Calculated properties

We ran r²SCAN on tetragonal Pd5Al in P4/mmm, #123 and found that its out-of-plane (c-axis) ρλ product is 12.76 10⁻¹⁶ Ω m².
When tetragonal Nb2Co in I4/mcm, #140 is calculated with r²SCAN, the out-of-plane (c-axis) ρλ product is 11.63 10⁻¹⁶ Ω m².
We ran r²SCAN on tetragonal TiCuZn in P4mm, #99 and found that its out-of-plane (c-axis) ρλ product is 12.21 10⁻¹⁶ Ω m².
We ran r²SCAN on tetragonal V2In in I4/mmm, #139 (+3% strain along the [001] axis, no transverse cell relaxation) (remark: doubtful: two programs disagree under PBEsol) and found that its out-of-plane (c-axis) ρλ product is 53.33 10⁻¹⁶ Ω m².
When trigonal Y3CuZn2 in P-3m1, #164 (lattice parameters set to Y3AuZn2 values) is calculated with r²SCAN, the out-of-plane (c-axis) ρλ product is 18.71 10⁻¹⁶ Ω m².
We ran r²SCAN on hexagonal ZrZnSn in P6_3/mmc, #194 and found that its out-of-plane (c-axis) ρλ product is 7.664 10⁻¹⁶ Ω m².
We ran r²SCAN on HfRh2Zn in P4/mmm and found that its out-of-plane (c-axis) ρλ product is 32.59 10⁻¹⁶ Ω m².
When tetragonal LaAuN in P4/nmm, #129 is calculated with r²SCAN, the out-of-plane (c-axis) ρλ product is 17.50 10⁻¹⁶ Ω m².
We ran r²SCAN on AuIn2 in P4/mmm (on the lattice of PdIn2) and found that its out-of-plane (c-axis) ρλ product is 18.60 10⁻¹⁶ Ω m².
When trigonal TiCuAl3 in P3m1, #156 is calculated with r²SCAN, the out-of-plane (c-axis) ρλ product is 6.909 10⁻¹⁶ Ω m².
When V3Mo2 in R-3m is calculated with GGA-PBEsol, the out-of-plane (c-axis) ρλ product is 7.985 10⁻¹⁶ Ω m², the Poisson's ratio (Hill) is 0.351, the longitudinal wave speed cL in a polycrystal is 6.329 km s⁻¹, the polycrystalline transverse sound velocity is 3.030 km s⁻¹ and the Debye temperature from elastic wave velocities is 422.8 K.
We ran r²SCAN on rhombohedral Au3Cu2Sn in R32, #155 and found that its out-of-plane (c-axis) ρλ product is 10.87 10⁻¹⁶ Ω m².
We ran GGA-PBEsol on rhombohedral PtCuAl4 in R-3m, #166 and found that its out-of-plane (c-axis) ρλ product is 10.36 10⁻¹⁶ Ω m².
When tetragonal La2ScCu in P4mm, #99 is calculated with N12, the out-of-plane (c-axis) ρλ product is 18.39 10⁻¹⁶ Ω m².
When tetragonal HfNi2Cu in I-4m2, #119 is calculated with r²SCAN, the out-of-plane (c-axis) ρλ product is 24.30 10⁻¹⁶ Ω m².
When ThCr2Si2-type LaCo2Si2 is calculated with GGA-PBEsol, the out-of-plane (c-axis) ρλ product is 8.892 10⁻¹⁶ Ω m².
When trigonal Ni2In3 in P-3m1, #164 is calculated with GGA-PBEsol, the out-of-plane (c-axis) ρλ product is 18.52 10⁻¹⁶ Ω m².
We ran GGA-PBEsol on tetragonal SrPt2ZnGa in I-4m2, #119 and found that its out-of-plane (c-axis) ρλ product is 14.57 10⁻¹⁶ Ω m².
We ran GGA-PBEsol on trigonal LaZrCu2Sb2 in P-3m1, #164 and found that its out-of-plane (c-axis) ρλ product is 21.40 10⁻¹⁶ Ω m², its Poisson's ratio (Hill) is 0.266, its longitudinal wave speed cL in a polycrystal is 4.676 km s⁻¹, its polycrystalline transverse sound velocity is 2.640 km s⁻¹ and its Debye temperature from elastic wave velocities is 316.4 K.
When tetragonal ZnLaRu2Ge2 in P4mm, #99 is calculated with r²SCAN, the out-of-plane (c-axis) ρλ product is 31.73 10⁻¹⁶ Ω m².
When tetragonal IrPt3 in P4/mmm, #123 is calculated with r²SCAN, the out-of-plane (c-axis) ρλ product is 6.108 10⁻¹⁶ Ω m².
We ran r²SCAN on rhombohedral Pd5In in R32, #155 (lattice parameters set to Ag5In values) and found that its out-of-plane (c-axis) ρλ product is 21.70 10⁻¹⁶ Ω m².
We ran GGA-PBEsol on tetragonal CaGe2Zn2 in I4/mmm, #139 (lattice parameters set to CaCu2Zn2 values) and found that its out-of-plane (c-axis) ρλ product is 10.88 10⁻¹⁶ Ω m².
We ran r²SCAN on rhombohedral VTa4 in R-3m, #166 and found that its out-of-plane (c-axis) ρλ product is 5.214 10⁻¹⁶ Ω m².
We ran r²SCAN on tetragonal CaPd2Zn2 in I4/mmm, #139 and found that its out-of-plane (c-axis) ρλ product is 21.70 10⁻¹⁶ Ω m².
When tetragonal Sc3Ru2Cu in P4/mmm, #123 (lattice parameters set to Ti3Ru2Cu values) is calculated with r²SCAN, the out-of-plane (c-axis) ρλ product is 9.152 10⁻¹⁶ Ω m².
When SrCaCu2Ga2 in P-3m1 is calculated with r²SCAN, the out-of-plane (c-axis) ρλ product is 22.20 10⁻¹⁶ Ω m².
When LaAu2Zn2B in P4/mmm (on the lattice of LaRh2Zn2B) is calculated with GGA-PBEsol, the out-of-plane (c-axis) ρλ product is 28.88 10⁻¹⁶ Ω m².
When tetragonal ScRhAu2 in P4/mmm, #123 is calculated with r²SCAN, the out-of-plane (c-axis) ρλ product is 53.06 10⁻¹⁶ Ω m².
When hexagonal SrZnAg in P-6m2, #187 is calculated with GGA-PBEsol (remark: doubtful), the out-of-plane (c-axis) ρλ product is 19.15 10⁻¹⁶ Ω m².
We ran r²SCAN on SrAgZn2Si2 in P-3m1 and found that its out-of-plane (c-axis) ρλ product is 15.02 10⁻¹⁶ Ω m².
We ran GGA-PBEsol on tetragonal SrNi2Ge2 in I4/mmm, #139 and found that its out-of-plane (c-axis) ρλ product is 12.74 10⁻¹⁶ Ω m².